1. Ti2Ta2C3Cl2 (P-3m1), spin-orbit: if heavy: Eliashberg theory (on r²SCAN's linear response, with PBEsol's spin-orbit correction) coherence length without defects in r2SCAN, with any correction for spin-orbit coupling 46 nm, spread of the superconducting gap over the Fermi surface in r2SCAN, with any correction for spin-orbit coupling 34 %, product of λ and the phonons' mean square energy in r2SCAN, with any correction for spin-orbit coupling 928 meV²